compound  symmetry  case  theory  remark  energy relative to the ferromagnetically initialized configuration [meV per V atom]
InVSe₄  P2₁/c  spins alternating (001) planes  r²SCAN  doubtful: it includes the strain energy of another functional's geometry  187.0
WHfV2O8  Cmmm  no spin  vdW-DF  doubtful: it includes the strain energy of another functional's geometry  380.3